DFT results

Compound; Symmetry; Case; Functional; Remark; Result
Ca3RhCu; P21/m; -1.6% biaxial strain in the (100) plane; DFT (r2SCAN); doubtful; density of states within about 0.2 eV of the Fermi level 0.363 states/eV per atom
PbGeSi; P3̄m1; -2.4% biaxial strain in the (0001) plane; DFT (PBEsol); -; "density of states within about 0.2 eV of the Fermi level 0.409 states/eV per atom; mean in-plane stress, positive in tension 0.841 GPa"
CrMnPt₆; P4/mmm; +1% biaxial strain in the (110) plane; DFT (r2SCAN); -; "density of states within about 0.2 eV of the Fermi level 1.101 states/eV per atom; spin polarisation near the Fermi level 41.65 %; largest spin moment on one atom 4.093 μB; mean in-plane stress, positive in tension 3.654 GPa"
C15 NbCo₂; Fd3̄m; -1.2% uniaxial strain along [111]; DFT (PBEsol); -; "density of states within about 0.2 eV of the Fermi level 1.565 states/eV per atom; energy relative to the unstrained cell 2.206 meV/atom; uniaxial stress, positive in tension -4.705 GPa"
Fe₅GaAl₄; P4/mmm; -; OFR2; -; "density of states within about 0.2 eV of the Fermi level 1.062 states/eV per atom; spin polarisation near the Fermi level -75.25 %; largest spin moment on one atom 0.859 μB"
LaLuBi₂; P4/mmm; -; DFT (PBEsol); -; "density of states within about 0.2 eV of the Fermi level 0.143 states/eV per atom; shear modulus (Hill average) 30.87 GPa; Young's modulus (Hill average) 78.21 GPa; elastic constant C11 95.70 GPa; elastic constant C12 58.37 GPa; elastic constant C13 13.37 GPa"
Cr₇Ge; Pm3̄; +2% biaxial strain in the (111) plane, other dimensions held; DFT (r2SCAN); -; "density of states within about 0.2 eV of the Fermi level 0.775 states/eV per atom; energy relative to the unstrained cell 15.72 meV/atom; mean in-plane stress, positive in tension 10.34 GPa"
PtCo₂CuRuAl₅; Cm; +1.5% uniaxial strain along [010]; DFT (r2SCAN); -; "density of states within about 0.2 eV of the Fermi level 0.574 states/eV per atom; energy relative to the unstrained cell 2.051 meV/atom; uniaxial stress, positive in tension 3.214 GPa"
Ru4CuGa5; P4/mmm; -; hybrid DFT (HSE06); -; "density of states within about 0.2 eV of the Fermi level 0.332 states/eV per atom; shear modulus (Hill average) 91.91 GPa; Young's modulus (Hill average) 237.3 GPa; elastic constant C11 311.1 GPa; elastic constant C12 136.0 GPa; elastic constant C13 123.9 GPa"
Ni7Ag; Fm-3m; on the lattice of Cu7Ag; DFT (PBEsol); -; "density of states within about 0.2 eV of the Fermi level 1.645 states/eV per atom; spin polarisation near the Fermi level -78.67 %; largest spin moment on one atom 0.654 μB"
Ti₃Mo₅; P4/mmm; -2.4% biaxial strain in the (110) plane; DFT (PBEsol); -; "density of states within about 0.2 eV of the Fermi level 1.004 states/eV per atom; energy relative to the unstrained cell 15.35 meV/atom; mean in-plane stress, positive in tension -6.797 GPa"
VNi7; P-6m2; -; AM05; -; density of states within about 0.2 eV of the Fermi level 1.546 states/eV per atom